First-principles data

PET-OMat-S (machine-learned potential) gives MgPbSSe in R3m a second-order elastic constant C44 of 7.19 GPa, a Voigt-Reuss-Hill Poisson ratio ν_VRH of 0.364, a vL (polycrystal) of 3.217 km s⁻¹, a transverse acoustic velocity vT in polycrystalline form of 1.486 km s⁻¹ and a Debye temperature (elastic) of 163.6 K.
Stillinger-Weber (force field) gives ordered CdSe₀.₂₅Te₀.₇₅ in P4̄m2 a second-order elastic constant C44 of 25.79 GPa, a Voigt-Reuss-Hill Poisson ratio ν_VRH of 0.290, a vL (polycrystal) of 3.565 km s⁻¹, a transverse acoustic velocity vT in polycrystalline form of 1.937 km s⁻¹ and a Debye temperature (elastic) of 202.0 K.
PET-MAD-S 1.6 (machine-learned potential) gives MgO in P42/mnm (on the lattice of ZnO) a second-order elastic constant C44 of 44.68 GPa.
PET-OMat-S (machine-learned potential) gives O₆TeW in P4/mmm a second-order elastic constant C44 of 76.52 GPa.
DFT (PBEsol) gives β-copper(I) chloride a second-order elastic constant C44 of 10.07 GPa, a Voigt-Reuss-Hill Poisson ratio ν_VRH of 0.417, a vL (polycrystal) of 4.146 km s⁻¹, a transverse acoustic velocity vT in polycrystalline form of 1.564 km s⁻¹ and a Debye temperature (elastic) of 199.6 K. When CuCl (sphalerite, F-43m) is measured, the Debye temperature is 240 K (300 K). When CuCl (zincblende, F-43m) is measured, the Poisson's ratio is 0.396 (Hill average from single-crystal stiffnesses, ultrasonic pulse), the longitudinal speed of sound is 3.512 km/s (Hill average from single-crystal stiffnesses, ultrasonic pulse) and the transverse speed of sound is 1.456 km/s (Hill average from single-crystal stiffnesses, ultrasonic pulse).
PET-MAD-S 1.6 (machine-learned potential) predicts that MgPbSeTe in R3m has a second-order elastic constant C44 of 26.66 GPa, a Voigt-Reuss-Hill Poisson ratio ν_VRH of 0.280, a vL (polycrystal) of 3.457 km s⁻¹, a transverse acoustic velocity vT in polycrystalline form of 1.911 km s⁻¹ and a Debye temperature (elastic) of 209.4 K.
PET-OMat-S (machine-learned potential) predicts that CsZrCl3 in P63/mmc has a second-order elastic constant C44 of 8.20 GPa.
PET-OMAD-S (machine-learned potential) predicts that ordered Sn₀.₂₅Ge₀.₃₇₅Si₀.₃₇₅ in P3m1 has a second-order elastic constant C44 of 27.51 GPa, a Voigt-Reuss-Hill Poisson ratio ν_VRH of 0.280, a calculated Vickers hardness (empirical relation) of 4.827 GPa, a vL (polycrystal) of 4.778 km s⁻¹, a transverse acoustic velocity vT in polycrystalline form of 2.640 km s⁻¹ and a Debye temperature (elastic) of 301.9 K.
DFT (PBEsol) predicts that Ni₃Pd in Pm3̄m (on the lattice of PdPt3) has a second-order elastic constant C44 of 42.50 GPa, a largest on-site spin moment of 0.794 Bohr magnetons, a Voigt-Reuss-Hill Poisson ratio ν_VRH of 0.159, a vL (polycrystal) of 3.329 km s⁻¹, a transverse acoustic velocity vT in polycrystalline form of 2.119 km s⁻¹ and a Debye temperature (elastic) of 282.1 K.
MACE-MPA-0 (machine-learned potential) gives O₆STiY in P312 a second-order elastic constant C44 of 61.59 GPa.
MACE-MPA-0+D3(BJ) (machine-learned potential) predicts that In4Se3S in P3m1 has a second-order elastic constant C44 of 9.81 GPa.
rVV10 gives Bi₅SbSe₂Te₇ in P3m1 a second-order elastic constant C44 of 25.30 GPa and a Voigt-Reuss-Hill Poisson ratio ν_VRH of 0.262.
PET-OMAD-S (machine-learned potential) predicts that ScGaN2 in P3m1 has a second-order elastic constant C44 of 55.21 GPa, a Voigt-Reuss-Hill Poisson ratio ν_VRH of 0.331, a vL (polycrystal) of 7.094 km s⁻¹, a transverse acoustic velocity vT in polycrystalline form of 3.564 km s⁻¹ and a Debye temperature (elastic) of 509.2 K.
DFT (PBE) predicts that Al₂As₃Ga₂Sb in R3m has a second-order elastic constant C44 of 32.30 GPa.
SevenNet-l3i5 (machine-learned potential) predicts that In2CO in P3m1 has a second-order elastic constant C44 of 41.51 GPa, a Voigt-Reuss-Hill Poisson ratio ν_VRH of 0.326, a vL (polycrystal) of 4.758 km s⁻¹, a transverse acoustic velocity vT in polycrystalline form of 2.416 km s⁻¹ and a Debye temperature (elastic) of 314.7 K.
MACE-MPA-0 (machine-learned potential) predicts that Li₆MgO₄ in P6₃mc has a second-order elastic constant C44 of 36.19 GPa, a Voigt-Reuss-Hill Poisson ratio ν_VRH of 0.330, a vL (polycrystal) of 7.636 km s⁻¹, a transverse acoustic velocity vT in polycrystalline form of 3.843 km s⁻¹ and a Debye temperature (elastic) of 608.1 K.